Simulation summary

According to rev-vdW-DF2, VPtSe3Te [Cm] (+2% biaxial strain in the (100) plane) has a V/N of 22.1 Å³/atom.